First-principles data

Task: estimate the DD-PBE0 on HSE06 geometries result for a substitutional F impurity at the O site neighboring a substitutional F impurity at the O site in cubic Y₂O₃ [Ia-3] (q = -1, S = 1/2, approximately C1 symmetry).
Answer: net spin on all the F atoms 0.00 electrons, net spin on all the O atoms 0.35 electrons and net spin on all the Y atoms 0.65 electrons

Task: estimate the r²SCAN ΔSCF on HSE06 geometries result for an N atom (bonded to 1 H at 1.00 Å and 2 Si at 1.67 to 1.73 Å; bonded to the added H; 3.9 Å into the amorphous Si3N4 from the interface at the N face (000-1) of Al0.25Ga0.75N) at interstitial H (charge +1; 4.7 Å into the amorphous Si3N4 from the interface at the N face (000-1) of Al0.25Ga0.75N) in a stack of Al₀.₂₅Ga₀.₇₅N with Si₃N₄ films on its polar faces (remark: atoms' shifts narrowly missed their lab check; one small model of the interface; includes this model's interface dipole).
Answer: core-level N 1s binding-energy shift (relative to the mean line inside the Al0.25Ga0.75N without the defect) 0.45 eV

Q: What does HSE06 give for a substitutional Mg impurity at the Hf site neighboring a substitutional Ti impurity at the Hf site in ordered Hf₀.₅Zr₀.₅O₂ [Pc] (polar orthorhombic phase, Hf and Zr in alternate (001) planes, charge -1, spin 1/2, about C1 symmetry, nucleus: Ti with 7 O at 1.78 to 2.57 Å, part of the defect, 3.8 Å from the atom with the most spin) (remark: transition-metal guests' couplings missed their lab check; this charge is never the stable one)?
A: The isotropic ⁴⁷Ti hyperfine coupling a is 0.18 MHz and the axial ⁴⁷Ti hyperfine coupling b (A∥ = a + 2b) is -0.07 MHz.

Task: estimate the rev-vdW-DF2 result for O₂ adsorbed on Rh(111) already carrying 3.0 PF₃ adsorbates per square nanometre (supercell area of 1.01 nm²).
Answer: net Bader charge on the adsorbate -0.73 e, work function change on adsorption 0.12 eV and highest harmonic wavenumber of the adsorbate 671 cm-1

Task: estimate the DD-r²SCAN result for a substitutional Sr impurity at the Hf site neighboring a substitutional Ti impurity at the Hf site in monoclinic HfO₂ (ground-state structure at each charge state q) (remark: not checked against measurements).
Answer: lowest principal value of the elastic dipole (positive if it expands the crystal) (charge -2, Fermi level at the valence band top) 6.9 eV, middle principal value of the elastic dipole (positive if it expands the crystal) (charge -2, Fermi level at the valence band top) 13.2 eV and highest principal value of the elastic dipole (positive if it expands the crystal) (charge -2, Fermi level at the valence band top) 26.7 eV

Task: estimate the r²SCAN+rVV10 result for Cu in an interstitial position in molybdite (MoO₃).
Answer: Bader charge of the Cu atom (defect charge +3) 1.40 e, Bader charge of the Cu atom (defect charge +2) 1.29 e, Bader charge of the Cu atom (defect charge +1) 1.00 e and Bader charge of the Cu atom (defect charge 0) 0.95 e

Task: estimate the HSE06 result for a substitutional Ca impurity at the Al site neighboring a substitutional La impurity at the Al site in α-Al₂O₃ [R-3c] (charge 0, spin 1/2, about C1 symmetry, nucleus: Al with 6 O at 1.86 to 1.99 Å, 1.86 Å from the atom with the most spin) (remark: the isotropic part lacks core polarization).
Answer: isotropic ²⁷Al hyperfine coupling a -11.7 MHz and axial ²⁷Al hyperfine coupling b (A∥ = a + 2b) 0.71 MHz

Q: What does r²SCAN+rVV10 give for antipolar Pbca-Hf₀.₅Zr₀.₅O₂ with 6.25% of the host cations replaced by thulium and 1.56% of the oxygen sites left vacant to compensate (relaxed lattice parameters and positions (zero stress), one Hf₁₅Zr₁₅Tm₂O₆₃ SQS, no configurational averaging)?
A: The effective coordination number of Tm is 6.4, the mean bond length of Tm is 2.237 Å, the effective coordination number of Hf is 6.8, the mean bond length of Hf is 2.133 Å, the effective coordination number of Zr is 6.7 and the mean bond length of Zr is 2.146 Å.